Computed values

SrCdGe (Pnma)
functional: r2SCAN
CIE 1976 lightness: 79
a* (CIELAB colour): -2
CIELAB b*: -4
C* (CIELAB color): 4